First-principles data

[r²SCAN] CaMg6Ag4 (P-6m2): volume per atom = 21.5 Å³ per atom
[r²SCAN] rhombohedral Mg2Al3MoS8 (R-3m): volume per atom = 19.3 Å³ per atom
[r²SCAN] cubic V6GaSn (Pm-3): volume per atom = 14.9 Å³ per atom
[r²SCAN] TbPtSb (F-43m): volume per atom = 23.9 Å³ per atom
[r2SCAN+rVV10] Cs3As2 (C2/c): volume per atom = 40.2 Å³ per atom
[r2SCAN+rVV10] orthorhombic Cs2PdAs2 (Cmcm): volume per atom = 33.1 Å³ per atom
[r2SCAN+rVV10] orthorhombic NiMnSnTe3 (Cmcm): volume per atom = 24.5 Å³ per atom
[r²SCAN] orthorhombic Sr2GaAlS5 (Cmc2_1): volume per atom = 22.2 Å³ per atom